Calculated properties

Hg2MnZnS2Se2 [Cm, #8] was studied in PBEsol (remark: not the ground state), where its density of electronic states g(E) within roughly 0.4 eV on either side of the Fermi level equals 0.051 states/eV per atom, its spin polarization near E_F equals 75.32 %, its maximum site-projected spin moment equals 4.184 μB and its enthalpy of mixing ΔH_mix from the Cm end members HgZnSSe and HgMnSSe equals -9.318 meV atom⁻¹. WFe3Si2 [P4/mmm] was studied in MS-B86bl, where its density of electronic states g(E) within roughly 0.4 eV on either side of the Fermi level equals 0.452 states/eV per atom. Sc3Ir3Co3Al2In [Imm2, #44] was studied in r2SCAN, where its density of electronic states g(E) within roughly 0.4 eV on either side of the Fermi level equals 0.325 states/eV per atom, its highest Γ-point phonon frequency of the simulation cell equals 341.9 cm-1 and its enthalpy of mixing ΔH_mix from the F-43m end members ScIrCoAl and ScIrCoIn equals 4.440 meV atom⁻¹. Ca2PtAuP2 [Amm2, #38] was studied in HSEsol, where its density of electronic states g(E) within roughly 0.4 eV on either side of the Fermi level equals 0.197 states/eV per atom. Sn3C2Ge [Cm, #8] was studied in BEEF-vdW, where its density of electronic states g(E) within roughly 0.4 eV on either side of the Fermi level equals 0.106 states/eV per atom. Within LDA, RuNiP [F-43m, #216] is found to have a density of electronic states g(E) within roughly 0.4 eV on either side of the Fermi level of 0.513 states/eV per atom. Within PBEsol, YAu2In [I4/mmm, #139] is found to have a density of electronic states g(E) within roughly 0.4 eV on either side of the Fermi level of 0.393 states/eV per atom and a highest Γ-point phonon frequency of the simulation cell of 168.1 cm-1. theta-TaN was studied in LDA, where its density of electronic states g(E) within roughly 0.4 eV on either side of the Fermi level equals 0.069 states/eV per atom.